Calculations on KCu2S2 [C2/m] with DFT-PBE yield a mass per unit volume of 3.82 g/cm^3, a ΔE vs. competing phases of 20 meV/atom, a cohesive energy E_c of 3.36 eV atom⁻¹ and a density of states at the Fermi energy of 0.70 per eV per atom.

With DFT (r2SCAN), we obtain for monoclinic Nb6C5 [C2/m] a mass per unit volume of 7.63 g/cm^3, a ΔE vs. competing phases of -65 meV/atom, a cohesive energy E_c of 7.67 eV atom⁻¹ and a density of states at the Fermi energy of 0.36 per eV per atom.

Calculations on K2LiP [Cmcm] with PBEsol, with HSE06's band energies yield an electron momentum scattering time of 20 fs, a best-axis electron mobility from a full-matrix-element calculation of 160 cm²/Vs, a m*_DOS (electrons, HSE06 bands) of 0.23 mₑ, a magnitude of the Seebeck coefficient at an electron concentration of 10¹⁸ cm⁻³ in that model of 290 uV/K, a weighted electron mobility μ(m*_DOS/m_e)^(3/2) of 16 cm²/Vs and a share of electron resistivity from LA and TA phonon scattering (nearest 5%) of 0.0 %.

With hybrid DFT (HSE06), we obtain for Pb4ZnTe5 [P3m1] a calculated minimum direct band gap of 1.29 eV.

With r²SCAN+U, we obtain for Li3Ni4FeO8 [I4/mmm] a mass per unit volume of 5.28 g/cm^3, a ΔE vs. competing phases of 51 meV/atom and a density of states at the Fermi energy of 0.13 per eV per atom.

With DFT (r2SCAN), we obtain for CsLiHfS3 [Cmcm] a mass per unit volume of 4.72 g/cm^3, a ΔE vs. competing phases of 14 meV/atom and a cohesive energy E_c of 4.65 eV atom⁻¹.

With DFT (r2SCAN), we obtain for YbAg5 [F-43m] an E_f of -0.17 eV atom⁻¹.

Calculations on NaLi2H3 [Cmc21] (carriers: holes) with PBEsol, with the gap widened to HSE06's yield an ε_∞ (scissor-corrected to the HSE06 gap) of 2.9 and a static dielectric constant with the band gap corrected to the HSE06 value of 6.2.